{"compound": "AcRhH6", "space_group": "R-3m", "system": "-3% biaxial strain in the (0001) plane", "method": "DFT-HSE06", "remark": "without LO-TO splitting", "maximum zone-center phonon frequency (no LO-TO splitting) [cm-1]": 2032}
{"compound": "AuIn3P2Se2", "space_group": "P-4m2, no. 115", "system": "lattice parameters set to AgIn3P2Se2 values", "method": "DFT-PBEsol", "remark": "without LO-TO splitting", "maximum zone-center phonon frequency (no LO-TO splitting) [cm-1]": 314}
{"compound": "lead calcium sulfide Pb2CaS3", "space_group": "P-3m1, no. 164", "method": "DFT-PBEsol", "remark": "without LO-TO splitting", "maximum zone-center phonon frequency (no LO-TO splitting) [cm-1]": 262}
{"compound": "tungstic oxide", "space_group": "P-421m, no. 113", "system": "(100)-plane biaxial strain: -0.75%", "method": "DFT-HSE06", "remark": "without LO-TO splitting", "maximum zone-center phonon frequency (no LO-TO splitting) [cm-1]": 1081}
{"compound": "rubidium cesium zinc arsenide RbCsZn2As2", "space_group": "P-3m1, no. 164", "method": "DFT (LDA)", "remark": "without LO-TO splitting", "maximum zone-center phonon frequency (no LO-TO splitting) [cm-1]": 246}
{"compound": "Al3BN2P2", "space_group": "P-4m2", "method": "DFT-PBEsol", "remark": "without LO-TO splitting", "maximum zone-center phonon frequency (no LO-TO splitting) [cm-1]": 718}
{"compound": "intermetallic W6PtAl", "space_group": "Pm-3, no. 200", "method": "DFT-HSE06", "remark": "without LO-TO splitting", "maximum zone-center phonon frequency (no LO-TO splitting) [cm-1]": 341}
{"compound": "magnesium mercury sulfide MgHgS2", "space_group": "I-42d, no. 122", "method": "DFT-r2SCAN", "remark": "without LO-TO splitting", "maximum zone-center phonon frequency (no LO-TO splitting) [cm-1]": 356}
{"compound": "Bi2S2Te", "space_group": "C2/m", "system": "+0.75% uniaxial strain along [100]", "method": "rVV10", "remark": "doubtful: it relaxed to a cell whose proportions differ from the given one's by over 8%; without LO-TO splitting", "maximum zone-center phonon frequency (no LO-TO splitting) [cm-1]": 224}
{"compound": "full-Heusler ScCo2Sn", "method": "MACE-MPA-0 (machine-learned potential)", "remark": "without LO-TO splitting", "maximum zone-center phonon frequency (no LO-TO splitting) [cm-1]": 238}
{"compound": "intermetallic PdMn7", "space_group": "Fm-3m, no. 225", "method": "MACE-MPA-0 (machine-learned potential)", "remark": "without LO-TO splitting", "maximum zone-center phonon frequency (no LO-TO splitting) [cm-1]": 215}
{"compound": "manganese vanadium oxide Mn2VO4", "space_group": "C2/m, no. 12", "method": "DFT-r2SCAN", "remark": "not the ground state; without LO-TO splitting", "maximum zone-center phonon frequency (no LO-TO splitting) [cm-1]": 647}